Simulation summary

compound  space group  system  functional  remark  transition level above valence band (+1/0) [eV]  transition level below conduction band (+1/0) [eV]  transition level above valence band (0/-1) [eV]  transition level below conduction band (0/-1) [eV]
2H-WSe2  P63/mmc  Ir on W's site  HSE  spin-orbit coupling matters here, and is left out; less sure for a partly filled d or f shell  0.63  0.88  0.92  0.60